Calculated properties

| Compound | Symmetry | Method | Remark | Result |
|---|---|---|---|---|
| BaCo2Cu | Cm | SevenNet-l3i5 (machine-learned potential) | - | maximum phonon frequency at Γ (simulation cell) 255.6 1/cm |
| YAt3 | Cmcm | rVV10 | - | maximum phonon frequency at Γ (simulation cell) 158.4 1/cm |
| MgCdNb2S7 | C2 | PET-OMat-S (machine-learned potential) | - | maximum phonon frequency at Γ (simulation cell) 424.9 1/cm |
| RbK2Ag3Sb2 | R-3m | r2SCAN | - | maximum phonon frequency at Γ (simulation cell) 200.0 1/cm; ΔH_mix relative to K3Ag3Sb2 (R-3m) and Rb3Ag3Sb2 (R-3m) -12.79 meV atom⁻¹ |
| Ir2SbAsTe2 | Pm | MACE-MPA-0 (machine-learned potential) | - | maximum phonon frequency at Γ (simulation cell) 217.5 1/cm; ΔH_mix relative to IrAsTe (Pmn21) and IrSbTe (Pmn21) 20.42 meV atom⁻¹ |
| CsKAuBi | Ama2 | Hartree-Fock | - | maximum phonon frequency at Γ (simulation cell) 136.0 1/cm; ΔH_mix relative to Cs2AuBi (Cmcm) and K2AuBi (Cmcm) 19.89 meV atom⁻¹ |
| Ba2SrRe2O8 | R-3m | PET-OMat-S (machine-learned potential) | not the ground state | maximum phonon frequency at Γ (simulation cell) 811.4 1/cm |
| PtNi5 | P2/m | MACE-MPA-0 (machine-learned potential) | - | maximum phonon frequency at Γ (simulation cell) 265.7 1/cm |
| Y2O2Se | I4/mmm | PBEsol | - | maximum phonon frequency at Γ (simulation cell) 623.5 1/cm |
| YbAgSb | F-43m | PET-OMat-S (machine-learned potential) | - | maximum phonon frequency at Γ (simulation cell) 148.7 1/cm |
| BaNbNO2 | P4mm | PBEsol | - | maximum phonon frequency at Γ (simulation cell) 905.8 1/cm |
| CuBrCl | P2/m | r2SCAN+D3(BJ) | doubtful | maximum phonon frequency at Γ (simulation cell) 303.2 1/cm |
| Ba2SnO4 | P21/m | MACE-MPA-0 (machine-learned potential) | - | maximum phonon frequency at Γ (simulation cell) 621.3 1/cm |
| CsKGaCl5 | Imm2 | r2SCAN+D3(BJ)-ATM | - | maximum phonon frequency at Γ (simulation cell) 356.0 1/cm |
| Sn3SiGe4 | P-43m | PET-OMAD-S (machine-learned potential) | - | maximum phonon frequency at Γ (simulation cell) 335.5 1/cm; ΔH_mix relative to SiGe (F-43m) and SnGe (F-43m) 24.33 meV atom⁻¹ |
| CaEuSn4 | P2/m | PET-OMat-S (machine-learned potential) | - | maximum phonon frequency at Γ (simulation cell) 160.2 1/cm; ΔH_mix relative to CaSn2 (P-3m1) and EuSn2 (P-3m1) 3.369 meV atom⁻¹ |